Computed values

Formula, Case, Functional, Result
gaseous ZrF(NH2)⁻, "doublet, anion of: amidofluorozirconium", ωB97X-D3(BJ), zero-point vibrational energy (ZPVE) 0.664 eV; lowest harmonic vibrational wavenumber 96 cm⁻¹; highest harmonic frequency ω_max 3653 cm⁻¹
CH3N(CH3)CH2CNCH3 adsorbed on the Si-terminated CoSi2(111) surface, -, rev-vdW-DF2, net Bader charge of the adsorbate -1.34 e; Δφ on adsorption at 1.12 nm² per adsorbate -1.44 eV; wavenumber of the stiffest harmonic adsorbate mode 3057 cm⁻¹